Simulation summary

We ran RPBE//rev-vdW-DF2 on Al(N(CH3)2)3 adsorbed on Al/Sc-terminated Al3Sc(111) precovered with 2.0 (MeCp) per nm² (surface cell area 2.03 nm²) (remark: the same calculation in rev-vdW-DF2 missed its lab check on clean surfaces; the surface itself rearranges) and found that its adsorption energy (negative values indicate binding) is 1.02 eV and its change in adsorption energy relative to the clean surface (positive = weaker binding) is 1.34 eV.

When the oxygen vacancy next to yttrium replacing hafnium (VO–YHf) in zircon-type HfSiO4 (charge 0, spin 1/2, about Cs symmetry, nucleus: Si with 3 O at 1.61 to 1.62 Å, with the most spin) is calculated with r2SCAN on HSE06 geometries (remark: this charge is never the stable one), the ∫(ρ↑ − ρ↓) dV over the atom's Voronoi cell is 0.548 electrons.

When a Si atom (bonded to 2 H and 2 I, and to O of the surface) of intact adsorbed SiH2I2 on bare MgO(100) (coverage 0.71 per nm²) is calculated with HSE06 ΔSCF on r2SCAN+rVV10 geometries (remark: not checked against measurements), the Si 2p3/2 binding energy shift with respect to Si bound to 2 H and 2 I atoms in gaseous SiH2I2 is -1.95 eV.

When a shorted capacitor of polar (Pca21) Hf0.5Zr0.5O2 (111) between Ru(0001) electrodes (6 cation planes thick, ordered alloy, hcp Ru strained to fit the film, abrupt single-domain model, polarization counted from cubic fluorite, with W in place of the metal of the electrode's first plane at its top interface, polarized toward the top interface, planes counted from the interface that the polarization points away from) is calculated with r2SCAN+rVV10 (remark: not checked against measurements; the film became distorted at an interface), the out-of-plane polar shift between the cation and anion sublattices at cation layer 1 is 0.12 Å, the out-of-plane polar shift between the cation and anion sublattices at cation layer 2 is 0.15 Å, the out-of-plane polar shift between the cation and anion sublattices at cation layer 3 is 0.14 Å, the out-of-plane polar shift between the cation and anion sublattices at cation layer 4 is 0.14 Å, the out-of-plane polar shift between the cation and anion sublattices at cation layer 5 is 0.14 Å and the out-of-plane polar shift between the cation and anion sublattices at cation layer 6 is 0.10 Å.

When sodium replacing zinc (NaZn) in ordered inverse spinel SnZn2O4 in P4122 (Wyckoff 4a site, 6-fold coordinated by O, mean neighbour distance 2.12 Å) is calculated with r2SCAN with HSE06 band edges (remark: a further charge may be stable; this method missed its lab check), the max. stable charge state q is 0.00 e and the lowest charge state that is stable is -1 e.

We ran DFT (r2SCAN) on an O vacancy holding one H in amorphous SnO2 (charge +1, with H bonded to Sn at 1.77 Å, Sn at 2.18 Å, and 2.38 Å from the nearest O) (remark: a learned potential made the glass; this method's wavenumbers just missed their lab check) and found that its highest H vibrational frequency in the harmonic approximation is 1664 cm-1 and its net atomic charge of H from Bader analysis is -0.40 e.

When gaseous Hf(NMe2)3(NEtMe) (name: tris(dimethylamido)(ethylmethylamido)hafnium) is calculated with G0W0@ωB97X-D3(BJ)//ωB97X-D3(BJ) (remark: not checked against measurements), the ionisation energy of occupied level 19, counted from the highest, degenerate levels grouped is 19.6 eV, the ionisation energy of occupied level 20, counted from the highest, degenerate levels grouped is 21.2 eV, the ionisation energy of occupied level 21, counted from the highest, degenerate levels grouped is 22.5 eV, the ionisation energy of occupied level 22, counted from the highest, degenerate levels grouped is 23.8 eV, the ionisation energy of occupied level 23, counted from the highest, degenerate levels grouped is 26.8 eV and the ionisation energy of occupied level 24, counted from the highest, degenerate levels grouped is 39.1 eV.

We ran hybrid DFT (HSE06) on magnesium replacing copper (MgCu) in Cu2O in Pn-3m (total spin moment of 1 μB in the 0 charge state and 0 μB in the -1 charge state, with a metastable structure in the 0 charge state) and found that its (0/-) defect level above the top of the valence band is 1.69 eV and its (0/-) defect level below the bottom of the conduction band is 0.34 eV.

When HNMe2 adsorbed on bare tetragonal W2N(001), of the β-Mo2N type (molecular adsorption, coverage 0.68 nm⁻²) is calculated with r2SCAN+rVV10 (remark: the surface is metastable, as it has a lower form), the shortest bond from adsorbate N to surface W is 2.27 Å, the largest-magnitude change in C-N bond length on adsorption (signed) is 0.027 Å and the largest-magnitude change in C-H bond length on adsorption (signed) is -0.010 Å.

When Si-site V at the (111) ESF in Si in Fd-3m (charge state +1) is calculated with DFT (r2SCAN) (remark: an electronic state is unsure; the charge may not stay on the guest; the cell has no gap, so the charge may not stay on the guest), the Bader charge of V at the site nearest the fault plane is 0.94 e, the nearest-neighbour distance of V at the site closest to the fault plane is 2.439 Å, the Q_Bader(V), far from the fault is 0.92 e and the dNN(V) far from the fault is 2.438 Å.

When La on Hf's site next to a vacancy of O in HfZrO4 in Pc (an ordered alloy, in its lowest form at each charge) is calculated with DD-r2SCAN (remark: not checked against measurements), the lowest principal value of the elastic dipole tensor for q = +1, EF = E_VBM (positive = expansive) is 8.2 eV, the middle eigenvalue of the elastic dipole tensor, charge state +1, EF at the valence band maximum (positive for lattice expansion) is 13.2 eV and the P_max(q = +1, EF = E_VBM), largest eigenvalue of the elastic dipole tensor (positive = expansion) is 14.9 eV.

We ran LAK on r2SCAN geometries on a Ga atom (bonded to 4 O; 2.93 Å from the defect) at an O vacancy holding one H (charge +1; as H on metal; the missing O was bonded to 3 Ga; nearest metals Ga at 1.9 Å, Ga at 2.3 Å, Ga at 2.7 Å, Ga at 2.9 Å and Ga at 2.9 Å) in amorphous In-Ga oxide (In:Ga = 1:2) (remark: such values missed their lab check; a learned potential made the glass) and found that its ⁷¹Ga quadrupole coupling C_Q (eQV_zz/h) is 22.9 MHz.